Calculated properties

When the (100) surface of orthorhombic Ca2SnO4 (dicalcium stannate) in Pbam, no. 55 (5.7 Å thick film) is calculated with DFT (PBEsol), the electron affinity is 3.64 eV.

We ran HISS on the (100) surface of CdO in I4/m (9.0 Å film) and found that its electron affinity is 3.92 eV.